First-principles data

* MoN in Pnma, interstitial S, another low site, S takes a site of N and pushes that atom out, S next to 6 Mo and 7 N, host N displaced off the lattice sites, 0.08 Å from the nearest ideal N site: r2SCAN lowest of the three local vibrational mode energies of S (host atoms fixed) 52 meV, S vibrational energy ħω (middle of three modes, frozen host lattice) 54 meV, highest vibrational mode energy ħω of S (host atoms fixed) 57 meV
* dititanium nitride in #136, S in an interstitial position, ground-state site, S displaces host N from its site, 6-fold Ti coordination, ejected N off the lattice: r2SCAN lowest of the three local vibrational mode energies of S (host atoms fixed) 48 meV, S vibrational energy ħω (middle of three modes, frozen host lattice) 58 meV, highest vibrational mode energy ħω of S (host atoms fixed) 58 meV
* TiSi2 in Cmcm, S migration by the interstitial mechanism, on the way S takes a site of Si and pushes that atom out, at the highest saddle for diffusion in three dimensions, S next to 5 Si and 2 Ti, host Si displaced off the lattice sites: r2SCAN lower S vibrational frequency ħω normal to the jump path in a rigid host lattice 36 meV, ħω of S (stiffer of two modes perpendicular to the path, fixed host) 55 meV
* dinickel silicide in #62, S in an interstitial position, S at its preferred site, with 4 Ni and 2 Si in its coordination shell: r2SCAN lowest of the three local vibrational mode energies of S (host atoms fixed) 34 meV, S vibrational energy ħω (middle of three modes, frozen host lattice) 45 meV, highest vibrational mode energy ħω of S (host atoms fixed) 52 meV